Calculated properties

1. Ba4IrCuZn2 (P-6m2): PBEsol lowest optical phonon at the zone centre (negative if imaginary) 10.52 cm⁻¹
2. CoNi2Pt3 (Cmmm): PBEsol lowest optical phonon at the zone centre (negative if imaginary) 84.19 cm⁻¹
3. AlGaSb2 (Pca2_1): PBEsol lowest optical phonon at the zone centre (negative if imaginary) 48.75 cm⁻¹
4. AlNV2 (R-3m): PET-OMat-S (machine-learned potential) lowest optical phonon at the zone centre (negative if imaginary) 164.3 cm⁻¹
5. Al3FeSn2Y3 (P-62m): PBEsol lowest optical phonon at the zone centre (negative if imaginary) 109.2 cm⁻¹
6. Au6Cu7 (R-3m): PBEsol lowest optical phonon at the zone centre (negative if imaginary) 33.35 cm⁻¹
7. Ge3Te4 (R-3m): rVV10 lowest optical phonon at the zone centre (negative if imaginary) 17.83 cm⁻¹
8. Co4Fe5 (I4/mmm): PBEsol lowest optical phonon at the zone centre (negative if imaginary) 123.6 cm⁻¹
9. MgAgCu2 (I4/mmm): EAM (force field) lowest optical phonon at the zone centre (negative if imaginary) 122.2 cm⁻¹
10. Zr4TiZn5 (P4/mmm): PET-OMAD-S (machine-learned potential) lowest optical phonon at the zone centre (negative if imaginary) 62.68 cm⁻¹
11. GaTaO4 (I41md): PBEsol lowest optical phonon at the zone centre (negative if imaginary) 76.85 cm⁻¹
12. SSb4Sc5 (I4/mmm): PBEsol lowest optical phonon at the zone centre (negative if imaginary) 42.07 cm⁻¹
13. Ag6Al (C2/m): MACE-MPA-0 (machine-learned potential) lowest optical phonon at the zone centre (negative if imaginary) 57.93 cm⁻¹
14. In5GaTeSe5 (Cm): rVV10 lowest optical phonon at the zone centre (negative if imaginary) 36.78 cm⁻¹
15. AlC2SiTi4 (P-6m2): PET-OMat-S (machine-learned potential) lowest optical phonon at the zone centre (negative if imaginary) 103.9 cm⁻¹
16. Cd2CsKP2 (P-3m1): PET-MAD-S 1.6 (machine-learned potential) lowest optical phonon at the zone centre (negative if imaginary) 47.22 cm⁻¹